DFT results

PdPtSi in Pnma, species: O2 by r2SCAN meta-GGA -> negative of the reaction energy for O2 uptake 7.38 eV per molecule, first-step gravimetric O2 capacity 1.6 %
CuPd4O5 in Pm by r2SCAN meta-GGA -> formation energy from the elements -0.62 eV atom⁻¹
Cs3RbPb4 in Cmcm by r2SCAN meta-GGA -> total magnetic moment per atom 0.00 μ_B/atom
Cs2BaGe4 in P-4m2 by r2SCAN+rVV10 -> total magnetic moment per atom 0.05 μ_B/atom
Y3Sn in P63/mmc by DFT (PBE) -> formation energy from the elements -0.41 eV atom⁻¹
molysite (ferric chloride) by r2SCAN+U+rVV10 -> total magnetic moment per atom 0.00 μ_B/atom
Li4Ta2S7 in Cm by r2SCAN meta-GGA -> formation energy from the elements -1.25 eV atom⁻¹
TaI4Br in Pmmn by r2SCAN+rVV10 -> density ρ 4.81 g cm⁻³, E_compound − E_competing phases 76 meV atom⁻¹, cohesive energy 3.16 eV atom⁻¹
Cs3W2I9 in R3m by r2SCAN+rVV10 -> volume per atom 40.1 A^3/atom
YMg2Ni9 in R-3m by r2SCAN meta-GGA -> volume per atom 13.0 A^3/atom
La2MgBe2O6 in R-3m by r2SCAN+rVV10 -> total magnetic moment per atom 0.00 μ_B/atom
cadmium dolomite (MgCd(CO3)2) by r2SCANh -> theoretical band gap Eg 5.43 eV